DFT results

We ran HSE06+SOC on n-type carriers in chalcopyrite BeSiAs2 and found that its peak relaxation-time-normalized power factor at 300 K is 12 ×10¹⁰ W/(m K² s), its peak relaxation-time-normalized power factor at 600 K is 34 ×10¹⁰ W/(m K² s) and its peak relaxation-time-normalized power factor at 900 K is 66 ×10¹⁰ W/(m K² s).

When indium(III) telluride (Cc) is calculated with DFT (r2SCAN) (remark: signs depend on the cell's orientation), the SHG coefficient d33 is -257 pm/V, the SHG coefficient d11 is -75.4 pm/V, the SHG coefficient d31 is 53.8 pm/V, the SHG coefficient d12 is -27.3 pm/V, the SHG coefficient d13 is -22.4 pm/V and the SHG coefficient d32 is 22.2 pm/V.